Task: estimate the harmonic transition-state theory on RPBE//rev-vdW-DF2 result for Si2H6* + Br* → SiH3SiH2* + HBr* on Si-terminated tetragonal MoSi2(112) (remark: a lower path, on which other bonds change too, may exist).
Answer: log₁₀(k_1/s⁻¹), forward step, per site with θ = 1 for each adsorbed reactant, T = 200 °C -2.3, log₁₀(k_1/s⁻¹), forward step, per site with θ = 1 for each adsorbed reactant, T = 300 °C 0.3, log₁₀(k_1/s⁻¹), forward step, per site with θ = 1 for each adsorbed reactant, T = 400 °C 2.0 and log₁₀(k_−1/s⁻¹), reverse step, per site with θ = 1 for each reacting adsorbate, T = 300 °C 5.5

Q: What does harmonic transition-state theory on optB88-vdW//rev-vdW-DF2 give for the reaction AlH(N(CH3)2)2* → AlH(N(CH3)2)* + N(CH3)2* on Al-terminated θ-CuAl2(001) (remark: the same calculation in rev-vdW-DF2 missed its lab check on barriers)?
A: The 200 °C forward rate constant, log10(k/s⁻¹) is 8.7, the 300 °C forward rate constant, log10(k/s⁻¹) is 9.5, the 400 °C forward rate constant, log10(k/s⁻¹) is 10.2, the log₁₀(k_−1/s⁻¹), reverse step, per site with θ = 1 for each reacting adsorbate, T = 300 °C is 10.4 and the log10 of the reactive uptake coefficient per gas-surface collision at T = 300 °C is 0.0.